## α-quartz SiO2(0001) with 9.7 geminal silanols per nm², etch step (*O)2SiF2 + HF(g) + HF(g) → (*O)SiF3 + *OH + HF(g) (HF breaking the Si-O back bond, with a second HF as the proton's relay), 1.44 nm² cell
ωB97M-V//r2SCAN+rVV10 results
remark: not checked against measurements
co-adsorption energy of both molecules before reaction (negative if bound): -1.03 eV
reaction energy (from the separated reactants to the separated products): -0.01 eV
reaction energy (from the separated reactants to the separated products, at the best site found): -0.37 eV
reaction energy (from the separated reactants to the adsorbed products, before desorption): -0.37 eV

## (0001) surface of β-Si3N4 terminated by NH2 (6.0 nm⁻²) and NH (6.0 nm⁻²), etch step (*N)2(*NH)SiF + HF(g) + H2O(g) → (*N)2SiF2···*NH2 + H2O(g) (HF adding across the Si-N back bond (to *NH), with H2O as the proton's relay; biaxially strained by +4%), 1.62 nm² cell
RPBE//r2SCAN+rVV10 results
remark: not checked against measurements
co-adsorption energy of both molecules before reaction (negative if bound): -0.69 eV
reaction energy (from the separated reactants to the separated products): 0.52 eV
reaction energy (from the separated reactants to the adsorbed products, before desorption): 0.39 eV
desorption energy of the gaseous product: 0.13 eV

## Si(111) with one H on each top Si atom, etch step (*Si)3SiH + HF(g) + H2O(g) → (*Si)3SiF + H2(g) + H2O(g) (HF replacing H, with H2O as the proton's relay), 1.15 nm² cell
rev-vdW-DF2//r2SCAN+rVV10 results
remark: not checked against measurements
co-adsorption energy of both molecules before reaction (negative if bound): -0.62 eV
reaction energy (from the separated reactants to the separated products): -0.98 eV
reaction energy (from the separated reactants to the adsorbed products, before desorption): -1.24 eV
desorption energy of both gaseous products: 0.26 eV

## Ge(111), with one H on each top Ge atom, etch step (*Ge)3GeH + H2O(g) + NH3(g) → (*Ge)3Ge(OH) + H2(g) + NH3(g) (H2O replacing H, with NH3 as the proton's relay), 1.25 nm² cell
HSE06-D3(BJ)//r2SCAN+rVV10 results
remark: not checked against measurements
co-adsorption energy of both molecules before reaction (negative if bound): -0.55 eV
reaction energy (from the separated reactants to the separated products): 0.11 eV
reaction energy (from the separated reactants to the adsorbed products, before desorption): -0.20 eV
desorption energy of both gaseous products: 0.31 eV